monoclinic Ta₃Sc₂Ge₄ (113̄) [P2₁/c] by r2SCAN → surface energy σ 1.96 J m⁻²
Mg8Hg3RuS12 [P1], (02-1) surface by r2SCAN (remark: may be polar) → surface energy σ 0.69 J m⁻²
Ir2Sn3 [P63/mmc], (20-21) surface by PBEsol → surface energy σ 1.23 J m⁻²
monoclinic BiAg₂CsS₃ (210) [P2₁/c] by r2SCAN+rVV10 → surface energy σ 0.38 J m⁻²
C40 TiSi₂ (0001) by r2SCAN → surface energy σ 1.88 J m⁻²
LiCu2Sn [P63/mmc], (10-11) surface by PBEsol → surface energy σ 1.17 J m⁻²
tetragonal GaCo₄Mn₃ (116) [I4/mmm] by r2SCAN → surface energy σ 2.24 J m⁻²
monoclinic Ti₃Zr₂Ge₄ (113̄) [P2₁/c] by r2SCAN → surface energy σ 1.94 J m⁻²